Computed values

## PtNi₆ (C2/m)
PET-OMat-S (machine-learned potential) results
remark: without LO-TO splitting
ω_max(Γ): 271 cm⁻¹

## Ta2VSi6 (C222)
DFT-PBE results
remark: without LO-TO splitting
ω_max(Γ): 418 cm⁻¹

## Co₂PtAl (I4/mmm)
PET-OMat-S (machine-learned potential) results
remark: without LO-TO splitting
ω_max(Γ): 292 cm⁻¹

## ordered Ta₀.₅Nb₀.₅N (P6̄m2)
DFT-PBEsol results
remark: without LO-TO splitting
ω_max(Γ): 665 cm⁻¹

## WGeSi (I4mm)
SevenNet-l3i5 (machine-learned potential) results
remark: without LO-TO splitting
ω_max(Γ): 411 cm⁻¹

## ordered In₀.₄Al₀.₆As (R3m)
PET-OMAD-S (machine-learned potential) results
remark: without LO-TO splitting
ω_max(Γ): 365 cm⁻¹

## ordered ZnS₀.₆Se₀.₂Te₀.₂ (Imm2)
DFT-PBE results
remark: without LO-TO splitting
ω_max(Γ): 300 cm⁻¹

## Fe2SbAsS2 (Pc)
DFT-PBE results
remark: without LO-TO splitting
ω_max(Γ): 442 cm⁻¹

## TiTaNbMo₃ (Cmm2)
PET-OMat-S (machine-learned potential) results
remark: without LO-TO splitting
ω_max(Γ): 222 cm⁻¹

## ordered Mg₀.₂Zn₀.₈Te (R3m)
PET-OMat-S (machine-learned potential) results
remark: without LO-TO splitting
ω_max(Γ): 274 cm⁻¹

## CoCu (P2/m)
MEAM (force field) results
remark: without LO-TO splitting
ω_max(Γ): 252 cm⁻¹

## Nb₂Mn (P3̄m1)
SevenNet-0 (machine-learned potential) results
remark: without LO-TO splitting
ω_max(Γ): 204 cm⁻¹

## InScZnO₄ (R3m)
DFT-PBEsol results
remark: without LO-TO splitting
ω_max(Γ): 622 cm⁻¹

## Al₃As₂Sb (Imm2)
MACE-MPA-0 (machine-learned potential) results
remark: without LO-TO splitting
ω_max(Γ): 325 cm⁻¹

## Ga4PAs2Sb (Cm)
PET-OMAD-S (machine-learned potential) results
remark: without LO-TO splitting
ω_max(Γ): 344 cm⁻¹

## ordered Ga₀.₄Al₀.₆As₀.₄Sb₀.₆ (Cm)
DFT-PBE results
remark: without LO-TO splitting
ω_max(Γ): 330 cm⁻¹